First-principles data

Q: What does AM05 give for a neutral B-site vacancy (next to 1 N) in B2 N1 P1 (R3m) (28-atom cell, from the pure elements) (remark: doubtful: it includes the strain energy of another functional's geometry)?
A: The energy of formation is 1.1 eV.